| Crystal | Symmetry | Functional | Remark | Formation energy [eV per atom] |
|---|---|---|---|---|
| Hg3Zn2Se2Te3 | R3m | r2SCAN | - | -0.4 |
| KIrS2 | P63/mmc | LDA | doubtful: it includes the strain energy of another functional's geometry | -0.9 |
| BiCs2F6 | #164 | r2SCAN | - | -2.6 |
| MoWTa2 | #225 | PET-OMat-S (machine-learned potential) | - | -0.1 |
| Sn2Ge2RuP4 | #1 | LAK | doubtful: it includes the strain energy of another functional's geometry | -0.1 |
| HgAgCuSiTe4 | #82 | r2SCAN | - | -0.1 |
| PtRh | #166 | RPA@r2SCAN | doubtful: it includes the strain energy of another functional's geometry | 0.0 |
| Ni2PdGe | P4/mmm | HSE06 | - | -0.3 |
| Heusler ScPd2Sn | Fm-3m | OFR2 | - | -0.9 |
| BiSbOS2 | #129 | r2SCAN+D3(BJ) | - | -0.8 |
| In6ZrMg | #123 | LDA | - | -0.2 |
| GeSi5C2 | #38 | mBEEF | - | 0.3 |